At the DFT-PBEsol level, ordered In₀.₅Al₀.₅P₀.₅Sb₀.₅ (P3m1, #156) shows a density of 4.539 g/cm^3, an avg. NN distance r_NN of 2.553 Å, a cell length a of 4.203 Å, a unit-cell edge length c of 7.043 Å and a mean Al-site bond distance (CN = 4) of 2.542 Å. At the rVV10 level, Al4B4N7As (Pm) shows a density of 2.673 g/cm^3, an avg. NN distance r_NN of 1.605 Å, a cell length a of 6.986 Å, a cell length b of 2.896 Å, a unit-cell edge length c of 9.969 Å and a β (conventional cell) of 93.36 °.